With r²SCAN, we obtain for Mg₄Zn₄TeSe₅S₂ (space group I4̄2m) a volume of 24.3 Å³/atom. With r²SCAN, we obtain for LuBO₃ (space group P6₃/m) an energy of formation of -3.15 eV/atom. Calculations on alpha-DyAl₃ with r²SCAN yield a bulk modulus of 81 GPa. Calculations on P63/mmc Ru(10-11) on 4H SiC(11-20) with r2SCAN+rVV10 (remark: this method failed a lab check: work of separation) yield a work of separation of 4.33 J/m².